Computed values

crystal & symmetry & case & functional & remark & result \\
\hline
alpha-gallium mononitride & - & Al(i) migration, path: the lowest for long-range travel within one plane, charge +1 & r2SCAN meta-GGA & a rival form or path lies close; not checked against measurements & lowest principal value of the saddle's elastic dipole less the ground state's orientation average (positive if it expands the crystal) -7.4 eV; middle principal value of the saddle's elastic dipole less the ground state's orientation average (positive if it expands the crystal) 0.3 eV; highest principal value of the saddle's elastic dipole less the ground state's orientation average (positive if it expands the crystal) 9.0 eV \\
OH-terminated amorphous HfO2 (6.7 OH nm⁻²) & - & surface O atom (bonded to 2 H and Hf; donating an H bond to O, donating an H bond to S; 0.3 Å above the adsorbate-free surface's top heavy atom) beside reacted SOCl2 (split into ClO2S (with O from the slab, on Hf) and Cl (on Hf)), adsorption density 0.84 nm⁻² & PBEsol ΔSCF on r2SCAN+rVV10 geometries & its lab check passed, but had no case like this; one small patch, and a learned potential made the glass; other products may be lower & core-level O 1s binding energy (from the vacuum level of the adsorbate-free surface, calibrated to one measured line) 538.24 eV; core-level O 1s binding-energy shift (relative to the substrate's own line) 3.73 eV \\
amorphous GeO2 network & - & reaction Ge-O + HF → Ge-F + H-O of one molecule with one Ge-O bond, lowest of all such bonds tested & r2SCAN+rVV10 & this method missed its lab check on reaction energies; a learned potential made the glass & reaction energy (from the free gas and the empty glass, negative if favourable) -1.03 eV \\
gaseous tetraethoxohafnium (Hf(OEt)4) & - & Hf atom (bonded to 4 O), gas phase, single molecule & r2SCAN on r2SCAN+rVV10 geometries & - & Bader charge of Hf (ground state) 2.56 e; Bader charge of Hf (with the core hole, counting its charge) 2.70 e \\
ZnInGaO4 (IGZO) & R3m, #160 & O vacancy, BTE-RTA, 300 K, ordered crystal model, O site in a 1 Zn/3 In coordination shell, defect charge q = +2, N_def = 1×10^20 cm^-3, phonon-electron scattering omitted & r2SCAN + T-matrix and Boltzmann transport & this method missed its lab check on dopants that give free carriers; the defect's scattering is probably a little low; the real, disordered material conducts heat much less well; a lower structure may have been missed; this charge state may not be the stable one & phonon frequency (below which 50% of the heat is carried) 1.4 THz; phonon mean free path (below which 50% of the heat is carried) 220 nm \\
NbRuP & Pnma & r2SCAN structure, axes b < a < c & r2SCAN + Boltzmann transport with a constant mean free path & this method missed its lab check; the bands' parts of the mean Hall coefficient nearly cancel, so unequal scattering could change even its sign; so anisotropic that a polycrystal's value can lie far from the mean & ordinary weak-field Hall coefficient at 295 K (negative if electron-like) (field along a) 10.4 ×10⁻¹⁰ m³/C; ordinary weak-field Hall coefficient at 295 K (negative if electron-like) (field along b) -5.92 ×10⁻¹⁰ m³/C; ordinary weak-field Hall coefficient at 295 K (negative if electron-like) (field along c) -7.45 ×10⁻¹⁰ m³/C; ordinary weak-field Hall coefficient at 295 K (negative if electron-like) (averaged over directions) -0.978 ×10⁻¹⁰ m³/C \\
ThCr2Si2-type YIr2Si2 & - & (110) surface orientation, [1-11] transport direction, no grain boundaries, purely diffuse surface scattering & r2SCAN + a Boltzmann size-effect model & not checked against measurements; its bulk resistivity comes from a calculation that missed its lab check & thin-film resistivity at 295 K (5 nm thick) 23.7 μΩ cm; thin-film resistivity at 295 K (10 nm thick) 19.4 μΩ cm; thin-film resistivity at 295 K (20 nm thick) 17.0 μΩ cm \\
bimolecular gas-phase abstraction step O + SiH(CH3)3 → SiH(CH2)(CH3)2 + OH & - & - & CCSD(T)//ωB97X-D3(BJ) & the same calculation in ωB97M-V missed its lab check on activation energies & activation enthalpy at 298 K (from separated reactants, triplet path) 29.6 kJ/mol \\